First-principles data

WSe2, recoiling Se atom, 2H polytype, bonded to 3 W, 150-atom cell at 0 K, at r2SCAN+rVV10's lattice, kicked about 3° off [0001], 47° from pointing at a bonded neighbour, on a line that passes 0.2 Å from the Se atom 3.3 Å ahead, one trajectory after a recoil of 42.8 eV by RPBE on r2SCAN geometries (remark: not checked against measurements) -> maximum potential energy along the trajectory relative to the perfect crystal 31.73 eV
aluminum fluoride, primary knock-on fluorine atom, α-AlF3, CN = 2 (Al), 176 atoms, 0 K, knock-on ~3° from [10-10], 49° from the closest bond, miss distance 0.3 Å to the F atom 5.0 Å in front, one MD run with 29.7 eV PKA energy by RPBE on r2SCAN geometries (remark: not checked against measurements) -> maximum potential energy along the trajectory relative to the perfect crystal 22.26 eV
cubic gallium antimonide in F-43m, No. 216, primary knock-on gallium atom, E_recoil = 6.91 eV, single run, T = 0 K, N = 144 atoms, CN = 4 (Sb), PKA direction [0.34 0.92 -1], 49° off the PKA→Sb bond vector, impact parameter b = 1.1 Å to Ga 4.2 Å ahead by r2SCAN molecular dynamics -> PE at 5.19 fs, referenced to the perfect lattice 0.18 eV, PE at 7.79 fs, referenced to the perfect lattice 0.37 eV, PE at 13.14 fs, referenced to the perfect lattice 0.91 eV, PE at 18.74 fs, referenced to the perfect lattice 1.52 eV, PE at 27.8 fs, referenced to the perfect lattice 2.14 eV, PE at 40.91 fs, referenced to the perfect lattice 2.32 eV
AlSb in F-43m, recoiling Sb atom, bonded to 4 Al, 144-atom cell at 0 K, kicked along [1 0.08 0.09], 55° from pointing at a bonded neighbour, on a line that passes 1.6 Å from the Al atom 4.9 Å ahead, one trajectory after a recoil of 14.3 eV by RPBE on r2SCAN geometries (remark: not checked against measurements) -> maximum potential energy along the trajectory relative to the perfect crystal 10.68 eV
hexagonal gallium nitride in P6_3mc, No. 186, primary knock-on nitrogen atom, wurtzite, coordinated by 4 Ga, 192-atom supercell at 0 K, recoil direction about 3° from [11-20] and 38° from the direction to a bonded neighbor, impact parameter 0.2 Å with the N atom 3.2 Å ahead, single trajectory at a recoil energy of 15.7 eV by HSE06 on r2SCAN geometries (remark: not checked against measurements) -> maximum potential energy along the trajectory relative to the perfect crystal 13.34 eV
cubic aluminum arsenide in F-43m, No. 216, primary knock-on arsenic atom, one simulation of a primary knock-on atom with 4 bonds to aluminum, 0 K cell of 144 atoms, launched with 11.9 eV roughly 3° off [-1-1-1] and 3° from head-on toward a bonded neighbor, launch line passing 0.1 Å from the aluminum atom 2.5 Å ahead by RPBE on r2SCAN geometries (remark: not checked against measurements) -> maximum potential energy along the trajectory relative to the perfect crystal 8.24 eV